First-principles data

At the r²SCAN+rVV10 level, an N atom (bonded to C and W, and to Ir of the surface) of intact adsorbed W(NtBu)2(NMe2)2 on bare (111)-oriented iridium surface (coverage 0.63 per nm²) shows a N-C bond distance of 1.50 Å, a N-W bond distance of 1.85 Å, an adsorbate–surface N–Ir bond length of 2.16 Å and a height relative to the topmost heavy atom of the surface before adsorption of 2.4 Å.
According to r²SCAN+rVV10, an N atom (bonded to C and W) of intact adsorbed W(NtBu)2(NMe2)2 on pristine (0001) facet of β-phase Si3N4 (coverage 0.67 per nm²) (remark: the surface is metastable, as it has a lower form; partly dissociated, with a bond stretched by over 18%) has a N-C bond distance of 1.48 Å, a N-W bond distance of 1.77 Å and a height relative to the topmost heavy atom of the surface before adsorption of 2.9 Å.
At the r²SCAN+rVV10 level, an N atom (bonded to 3 C, and to Si of the surface) of intact adsorbed NMe3 on bare NiSi(010), in the setting Pnma, whose b is the shortest axis (coverage 0.89 per nm²) (remark: the thin slab distorts; the surface is metastable, as it has a lower form) shows a N-C bond distance of 1.48 Å, an adsorbate–surface N–Si bond length of 2.05 Å and a height relative to the topmost heavy atom of the surface before adsorption of 2.0 Å.